Calculated properties

tetragonal Ru3RhAl4 in P4/mmm (P4/mmm order with 33% unlike pairs) was studied in rVV10, where its E − E(Im-3m ordering) equals -3.042 meV atom⁻¹.